{"formula": "free-standing (10-11) film of 4 cation layers cut from hexagonal (P-3m1) La2O3", "case": "indices in the a, b, c = 3.9, 3.9, 6.1 Å setting, adsorbate-free", "xc": "one-shot HSE06 on r²SCAN+rVV10 orbitals and geometries", "remark": "this method missed its lab check; the k-mesh can miss a band edge", "ionisation energy I from bulk Ev (mean of top and bottom faces) [eV]": 2.90}
{"formula": "B-ditantalum pentoxide", "sg": "C2/c, #15", "case": "P_Ta", "xc": "HSE06", "remark": "the host's gap is unsure", "(2-/0) level relative to the valence band maximum [eV]": 4.33, "(2-/0) level's depth below the conduction band minimum [eV]": 0.43}
{"formula": "loss of one H atom from adsorbed CH3CH2CH2 to the surface, forming CH3CHCH2* and H*, on Si-terminated CoSi2(111)", "xc": "r²SCAN+rVV10//rev-vdW-DF2", "remark": "the same calculation in rev-vdW-DF2 missed its lab check", "activation energy from the adsorbed reactant [eV]": 1.14}
{"formula": "hydroxylated (-111) surface of monoclinic ZrO2, with 4.5 bridging OH groups per nm²", "case": "reaction C5H7O2* + H* → Hacac at a full inhibitor layer of acetylacetone (enol) (bound by Hacac + OH* → C5H7O2* + H2O; 3.0 per nm²), supercell area of 1.33 nm²", "xc": "HSE06-D3(BJ)//r²SCAN+rVV10", "remark": "r2SCAN+rVV10 missed its lab check on layers' densities and losses", "reaction energy to the separated products [eV]": 2.32}
{"formula": "neutral S atom interacting with a neutral Ca atom in vacuum", "case": "lowest-energy state found, ratio of the interatomic potential to the unscreened nuclear repulsion", "xc": "scalar-relativistic r²SCAN", "remark": "not checked against measurements", "φ(r = 1 Å)": 0.0174, "φ(r = 1.1 Å)": 0.0122, "φ(r = 1.2 Å)": 0.00871, "φ(r = 1.3 Å)": 0.00632, "φ(r = 1.4 Å)": 0.00446, "φ(r = 1.5 Å)": 0.00300}
{"formula": "second transition state in the aqueous oxidation of the In-As bond of In(OH)2(H2O)-AsH2 (a cluster model of InAs) by HO2⁻", "case": "3 further explicit waters, etchant at 1 mol/L, multistep oxidation; at this point: In-As breaks", "xc": "B3LYP-D4/C-PCM", "d(In–As) for the bond to the leaving group [Å]": 3.030, "imag. freq. (abs. value) [cm-1]": 40}
{"formula": "molybdenum hemicarbide (Mo2C)", "sg": "Pbcn, #60", "case": "H at a vacancy trap on the C sublattice, H coordinated by 6 Mo", "xc": "RPBE on rescaled r²SCAN geometries", "remark": "not checked against measurements", "ZPE-uncorrected E_bind(H_i–vacancy) with attraction taken as positive [eV]": 0.60, "H–vacancy binding energy (relative to interstitial H, positive for attraction, with r2SCAN ZPE correction) [eV]": 0.58}
{"formula": "gas-phase reaction BHBr2 → BBr + HBr", "xc": "RPBE//ωB97M-V", "remark": "the same calculation in ωB97M-V missed its lab check on main-group barriers; the saddle lies below the separated products", "single-step activation enthalpy at 298 K [kJ/mol]": 291.7}
{"formula": "bare molybdenum(110)", "case": "Mo(C6H6)2 adsorbed on a full inhibitor layer of acetylacetone (enol) (bound by Hacac → C5H7O2* + ½ H2; 3.3 per nm²), less one molecule per cell,, supercell area of 1.54 nm²", "xc": "rev-vdW-DF2//r²SCAN+rVV10", "remark": "not checked against measurements; a structure isn't fully relaxed", "energy change on adsorption of the intact molecule (negative if bound) [eV]": -0.69}
{"formula": "low-density amorphous InGaZnO4 (5.53 g/cm³)", "case": "Zn atom (bonded to 4 O; 2.45 Å from the defect) at an O vacancy holding two H (charge +2; as one H on metal and a hydroxyl; the missing O was bonded to 2 In and 1 Zn; nearest metals In at 2.1 Å, In at 2.1 Å, Zn at 2.6 Å, Zn at 3.6 Å and Zn at 3.6 Å)", "xc": "HSE06 on r²SCAN geometries", "remark": "such values missed their lab check; a learned potential made the glass; the sign means little, as η is near 1", "⁶⁷Zn NMR quadrupolar coupling parameter C_Q [MHz]": -21.0}
{"formula": "a-InGaO (In:Ga = 3:1)", "case": "In atom (bonded to 6 O at 2.08 to 2.37 Å) (the lower in coupling of 2 such), non-defective cell, melt-quench realization 3", "xc": "r²SCAN with semicore states", "remark": "such values missed their lab check, which had only other elements; a learned potential made the glass; the sign means little, as η is near 1", "¹¹⁵In nuclear quadrupole coupling constant (C_Q) [MHz]": 159}
{"formula": "SiC", "sg": "P63mc", "case": "4H polytype, in biaxial tension in (11-20), equal strains in the plane, free along its normal", "xc": "r²SCAN", "average in-plane true stress at 12% biaxial strain [GPa]": 43.1, "average in-plane true stress at 14% biaxial strain [GPa]": 45.3, "average in-plane true stress at 16% biaxial strain [GPa]": 46.3, "average in-plane true stress at 18% biaxial strain [GPa]": 46.0, "average in-plane true stress at 20% biaxial strain [GPa]": 44.6}
{"formula": "amorphous In-Ga-Zn oxide (In:Ga:Zn = 1:2:1)", "case": "O atom (bonded to 1 In and 2 Ga at 1.85 to 2.10 Å) (the lower in coupling of 2 such), defect-free, quenched sample 2", "xc": "LAK on r²SCAN geometries", "remark": "such values missed their lab check; a learned potential made the glass", "C_Q (e²qQ/h) of ¹⁷O [MHz]": 4.09}
{"formula": "an isolated pair of neutral C and Zr atoms", "case": "lowest electronic state found, spin-unrestricted", "xc": "scalar-relativistic r²SCAN", "remark": "spin-contaminated, so the true ground state's may differ", "net number of unpaired spins at a separation of 0.5 Å": 0.00, "net number of unpaired spins at a separation of 0.6 Å": 0.00, "net number of unpaired spins at a separation of 1.1 Å": 0.00, "net number of unpaired spins at a separation of 1.5 Å": 0.00}
{"formula": "homoepitaxial Co cluster of 6 atoms on Co(0001)", "case": "lowest in energy among the heaped or upright isomers", "xc": "RPBE", "shortest Co-Co distance in the cluster [Å]": 2.23, "shortest distance to a surface Co atom [Å]": 2.34, "cluster charge by Bader (QTAIM) partitioning [e]": 0.18, "sum of the Hirshfeld spin moments of the cluster atoms [μ_B]": 11.9, "cluster–support adhesion energy, E_adh (gas-phase cluster fixed in the adsorbed geometry as reference, positive for binding) [eV]": 9.73}
{"formula": "M-phase (P21/c) HfO2 (-111) film with 6 layers of metal ions and vacuum on both sides", "case": "clean surfaces, 2 La substituting for Hf and 1 O vacancy per 44 Å² cell, dopants in the central layers", "xc": "one-shot HSE06 on r²SCAN+rVV10 orbitals and geometries", "remark": "not checked against measurements; the k-mesh can miss a band edge", "ionization energy (IE) on the side with the higher vacuum energy [eV]": 7.61, "ionisation energy I measured to the lower of the slab's two vacuum levels [eV]": 7.26, "electron affinity referenced to the higher of the slab's two vacuum levels [eV]": 3.15, "electron affinity (EA) on the lower-vacuum-level side [eV]": 2.80, "calculated energy band gap (counting any surface states) [eV]": 4.46}
{"formula": "one Na atom inserted into an a-C:H network containing 36% hydrogen", "case": "charge q = 0, average of all cells", "xc": "DD-PBE0 on r²SCAN geometries", "remark": "not checked against measurements; the glass is a bond-switching model; charge or spin leaves the guest in some cells", "effective migration barrier over 10 Å, measured from the lowest site [eV]": 1.18}
{"formula": "the gas-phase dissociative ionization e⁻ + HfF3(NH2) → HfF3 + NH2⁺ + 2 e⁻", "xc": "ωB97M-V//ωB97X-D3(BJ)", "remark": "not checked against measurements", "0 K thermochemical limit for the reaction [eV]": 15.78}
{"formula": "hydrogen-passivated Si(100)-2×1 surface with a single H on every dimer atom", "case": "adsorbed product of the step Si-H* + HfBr4 → Si-HfBr3* + HBr, surface coverage 0.85 nm⁻²", "xc": "r²SCAN on r²SCAN+rVV10 geometries", "remark": "the product may have lower forms", "adsorption-induced vacuum level shift ΔE_vac (relative to the surface without adsorbate) [eV]": 0.07}
{"formula": "Si-terminated C54-TiSi2(111) with subsurface interstitial N", "case": "axes a < b < c, 1.5 N atoms/nm², most stable site up to 2.15 Å deep", "xc": "RPBE on rescaled rev-vdW-DF2 geometries", "remark": "the same calculation in rev-vdW-DF2 missed its lab check on pure metals; the clean surface is partly reconstructed", "absorption energy of N relative to NH3(g) − 3/2 H2(g) (negative = exothermic) [eV]": 0.79, "relative energy vs. surface N [eV]": 0.76}
{"formula": "gaseous BH2(NEtMe)", "case": "name: (ethylmethylamino)borane", "xc": "ωB97M-V//ωB97X-D3(BJ)", "IE_v [eV]": 9.48}
{"formula": "Al(N(CH3)2)(acac)* → Al(N(CH3)2)* + acac* on Al/Ir-terminated IrAl(110)", "case": "acac: acetylacetonate", "xc": "harmonic transition-state theory on r²SCAN+rVV10//rev-vdW-DF2", "remark": "the same calculation in rev-vdW-DF2 missed its lab check on barriers; the saddle has no imaginary mode on a rigid slab; the surface itself rearranges; a much lower path may exist; DFT didn't follow the whole path", "log10 kf(200 °C) in s⁻¹": -6.6, "log10 kf(300 °C) in s⁻¹": -3.4, "log10 kf(400 °C) in s⁻¹": -1.2, "log10 of the reverse rate constant in s⁻¹ at 300 °C, per site at unit coverages": 5.3}
{"formula": "gaseous Si(NEt2)", "case": "name: (diethylamido)silicon", "xc": "ωB97M-V//ωB97X-D3(BJ)", "remark": "a ground state's spin is unsure; more diffuse functions might bind the anion more", "Si(3p) character of the attached electron's orbital at the anion's equilibrium geometry [%]": 81, "N(2p) character of the attached electron's orbital at the anion's equilibrium geometry [%]": 11, "contribution from outside the free atoms' occupied shells to the extra electron's orbital in the optimised anion [%]": 6, "r.m.s. radius of the attached electron's orbital in the geometry-optimised anion [Å]": 2.5}
{"formula": "amorphous-phase Si2N2O", "case": "reaction Si-O + HF → Si-F + H-O of one molecule with one Si-O bond, for one 1.63 Å Si–O bond selected for low transition-state energy, attacked Si coordinated by 3 O and 1 N, leaving O by 2 Si, Si–O–Si angle 120°", "xc": "rev-vdW-DF2 on r²SCAN+rVV10 geometries", "remark": "the same calculation in r2SCAN+rVV10 missed its lab check on reaction energies; a learned potential made the glass; the attacked bond doesn't fully break", "reaction energy relative to the gas-phase molecule and the pristine glass (negative = exothermic) [eV]": -0.89}